Calculated properties

Task: estimate the HSE06 hybrid DFT result for Zn on Sn's site next to Zn on Sn's site in rutile SnO2 [P42/mnm] (charge -3, spin 1/2, about Cs symmetry, nucleus: Sn with 6 O at 2.02 to 2.09 Å, 4.84 Å from the atom with the most spin, mean of 2 alike) (remark: the isotropic part lacks core polarization).
Answer: principal ¹¹⁹Sn hyperfine value (smallest in size) 5.82 MHz, principal ¹¹⁹Sn hyperfine value (middle in size) 8.04 MHz and principal ¹¹⁹Sn hyperfine value (largest in size) 8.10 MHz

Q: What does ωB97M-V/SMD//B3LYP-D4 give for aqueous H2O2 oxidation of Si(OH)F2-CH2SiH3 at its Si-C bond (cluster model of SiC or SiCO) (3 further explicit waters, etchant at 1 mol/L, multistep oxidation) (remark: this method missed its lab check)?
A: The electronic energy of the reactant complex relative to the separated reactants is -33.8 kJ/mol, the electronic energy of the first transition state relative to the separated reactants (Si-O forms and H transfer) is 1.4 kJ/mol, the electronic energy of the intermediate relative to the separated reactants (adduct) is -9.3 kJ/mol and the electronic energy of the product complex relative to the separated reactants is -357.5 kJ/mol.

Q: What does r2SCAN+rVV10 give for a zero-bias junction of w-Al0.67Sc0.33N(0001) with Ti-terminated TiN(111) on both sides (8 cation planes thick, ordered alloy with zigzag chains of the rarer cation, rock-salt TiN strained to fit the film, abrupt single-domain model, polarized from bottom to top, with one N vacancy in the layer of cation plane 7 from the bottom, one per 55 Å², neutral cell) (remark: not checked against measurements; the electrode is strained by up to 5.6%)?
A: The vacancy formation energy (relative to N2 at 0 K, uncorrected) is 4.42 eV, the number of electrons that the defect gives the bottom electrode's own atoms (Bader) is 0.11 and the number of electrons that the defect gives the top electrode's own atoms (Bader) is -0.02.

Task: estimate the r2SCAN meta-GGA result for an excess Ge atom in non-crystalline W39Si23N38 (relaxed from the largest voids, mean over sites) (remark: a learned potential made the glass).
Answer: Bader charge of Ge (at rest) 0.55 e, Bader volume of Ge (at rest) 15.3 Å³, magnetic moment of Ge (at rest) 0 μB and distance from Ge to its nearest atom (at rest) 1.98 Å

Q: What does HSE06 ΔSCF on r2SCAN+rVV10 geometries give for a C atom (bonded to 2 C and O) of intact adsorbed acetylacetone (enol) on clean silicon (111) surface with its 2×2 adatom–rest-atom reconstruction (coverage 0.65 per nm²) (remark: the real surface's full reconstruction is left out; at best metastable, as a reacted form is lower; less sure, as electrons probably drifted into a level that the hole pulls down)?
A: The core-level C 1s binding energy (from the vacuum level of the adsorbate-free surface, calibrated to one measured line) is 290.75 eV.

Q: What does harmonic transition-state theory on optB88-vdW//rev-vdW-DF2 give for the reaction Al(N(CH3)2)2(Cp)* → Al(N(CH3)2)(Cp)* + N(CH3)2* on Al/Cu-terminated θ-CuAl2(101) (remark: the same calculation in rev-vdW-DF2 missed its lab check on barriers)?
A: The log10 of the backward rate constant in s⁻¹ (300 °C, per site at unit coverages) is 7.5 and the log10 of the reaction probability per collision from the gas (300 °C) is 0.0.

Q: What does DD-PBE0 on HSE06 geometries give for Pt_Ga in GaN (charge +2, spin 1/2, about Cs symmetry, nucleus: Ga with 4 N at 1.93 to 2.02 Å, 3.27 Å from the atom with the most spin, mean of 2 alike) (remark: the isotropic part lacks core polarization)?
A: The isotropic ⁶⁹Ga hyperfine coupling a is 12.2 MHz and the axial ⁶⁹Ga hyperfine coupling b (A∥ = a + 2b) is 2.70 MHz.

Task: estimate the r2SCAN+rVV10//rev-vdW-DF2 result for CoCl2* on Co/Si-terminated CoSi(100) precovered with 6.8 CH3/nm² (1.17 nm² cell) (remark: the same calculation in rev-vdW-DF2 missed its lab check on clean surfaces; the layer rearranges into a higher form than its reference, and a lower one may exist; the slab's lower magnetic state isn't used).
Answer: adsorption energy (negative if bound) -1.99 eV and change in adsorption energy from the clean surface (positive if weaker) 1.45 eV

Task: estimate the DFT (PBEsol) result for tetragonal W5Si3 [No. 140] (W5Si3-type structure, in shear on (110) along [001], other stresses relaxed) (remark: not checked against measurements).
Answer: engineering shear strain at the peak stress 24.5 %

Task: estimate the RPBE//r2SCAN+rVV10 result for the reaction Zr(C2H5)4* → Zr vacancy + Zr(C2H5)4(g) at a top Zr atom (originally bonded to 6 F; already out on the surface, 6.4 Å from its lattice site) on fluorinated monoclinic ZrO2(-111) surface at a F coverage of 18.0 nm⁻² (in a rebuilt form of the surface, 1.33 nm² cell) (remark: not checked against measurements; includes a rearrangement of the surface; the surface has many rebuilt forms, and lower ones may exist; the surface is metastable, as it has a lower form).
Answer: desorption energy of the etch product -0.19 eV

Task: estimate the DFT-LDA result for wz-GaN with a cation-site Cr concentration of 25% (stress-free, one quasi-random Ga36Cr12N48 cell) (remark: the same calculation in HSE06 missed its lab check; a structure has almost no gap, so the k-mesh may be too coarse).
Answer: calculated band gap (counting any defect levels) 0.00 eV

Q: What does r2SCAN on HSE06 geometries give for the C_O–Ga_Al pair in sapphire (Al2O3) (charge -1, spin 1/2, about C1 symmetry, nucleus: Ga with 1 C at 1.86 Å and 5 O at 1.92 to 2.20 Å, part of the defect, 1.86 Å from the atom with the most spin)?
A: The quadrupole coupling eQVzz/h of ⁶⁹Ga is -57.4 MHz and the net spin on the atom (in its Voronoi cell) is 0.013 electrons.

Task: estimate the r2SCAN+rVV10 result for an O atom (bonded to 2 Si of the surface; one of 2 alike) of reacted O2 (split into 2 × O (on Si)) on Si0.5Ge0.5(100)-(2×1):Cl with one Cl per dimer atom (coverage 0.82 per nm²) (remark: one random arrangement of the alloy; other products may be lower).
Answer: shortest bond length O-Si (to the surface) 1.61 Å, longest bond length O-Si (to the surface) 1.65 Å and height above the adsorbate-free surface's top heavy atom -1.8 Å

Q: What does RPBE on rescaled r2SCAN geometries give for a free-standing 0.48 nm thick (110) film of HfN [Fm-3m] (3 atomic layers) (remark: this method missed its lab check on elements' work functions)?
A: The work function is 3.62 eV.

Task: estimate the HSE06 hybrid DFT result for Se_O in beta-Ga2O3 [No. 12] (charge +3, spin 1/2, on the O site with 3 Ga at a mean 1.91 Å, about C1 symmetry, nucleus: O with 3 Ga at 1.85 to 1.97 Å, 2.95 Å from the atom with the most spin) (remark: this charge is never the stable one).
Answer: principal ¹⁷O hyperfine value (smallest in size) -9.77 MHz, principal ¹⁷O hyperfine value (middle in size) -9.91 MHz, principal ¹⁷O hyperfine value (largest in size) -38.3 MHz and core-polarization part of the isotropic ¹⁷O hyperfine coupling 7.72 MHz

Q: What does PW6B95-D3(BJ)//ωB97X-D3(BJ) give for the reactant complex of the gas-phase abstraction Al(CH3CH(CH3)O)(CH3)2 + F → Al(CH3C(CH3)O)(CH3)2 + HF (doublet) (remark: not checked against measurements)?
A: The enthalpy at 298 K relative to the separated reactants is -348.1 kJ/mol.